DFT results

According to DFT-HSE06, Mg4FeSTe4 (I-4) has a largest spin moment on one atom of 3.544 μB.
At the HSE06+D3(BJ) level, Mo3VS8 (P-6m2) (-1.5% biaxial strain in the (0001) plane) shows a largest spin moment on one atom of 1.113 μB.
According to DFT-PBEsol, MgVO3 (Cmcm) has a largest spin moment on one atom of 0.992 μB.
According to DFT-PBEsol, CsMnCl3 (Pm-3m) (-1.5% biaxial strain in the (001) plane) has a largest spin moment on one atom of 4.291 μB, a magnetocrystalline anisotropy (positive for an easy axis) of 0.003 meV/atom, a magnetocrystalline anisotropy per volume (positive for an easy axis) of 0.017 MJ/m³, an orbital moment of the most magnetic element of 0.005 μB, an energy relative to the unstrained cell of 2.837 meV/atom and a mean in-plane stress, positive in tension of -1.155 GPa.
At the DFT-HSE06 level, Rb3MnO4 (I-42m, No. 121) shows a largest spin moment on one atom of 1.798 μB.
According to vdW-DF-cx, Sr3NiN2O (P4/mmm, No. 123) has a largest spin moment on one atom of 0.946 μB.
According to r²SCAN+D3(BJ), β-O ((0001)-plane biaxial strain: +2%) has a largest spin moment on one atom of 0.661 μB, an energy relative to the unstrained cell of 0.351 meV/atom and a mean in-plane stress, positive in tension of 0.142 GPa.